crystal  case  method  remark  result
O vacancy next to 2 substitutional N on 2 neighboring O sites, near the interface of amorphous La₂O₃ on amorphous SiO₂  depth in a-La₂O₃ = 0.5 Å, relative to interface 1  HSE06  one site in one model  total spin moment in charge state +1 1 μB; max. Hirshfeld spin per atom (O, q = +1) 0.47 μB
AlI₃ adsorbed on F-precovered (15.1 nm⁻²) Al-terminated Al₃Ta(110)  slab cell with a surface area of 1.4 nm²  rev-vdW-DF2  the surface itself rearranges; the layer rearranges into a lower form than its reference; it may split as it lands; the layer has a lower arrangement that the search missed; the search may have missed a lower arrangement of the layer; may include a further rebuilding of the surface  shortest I-Al distance (adsorbate I, surface Al) 2.76 Å; longest intra-adsorbate Al-I bond length 2.65 Å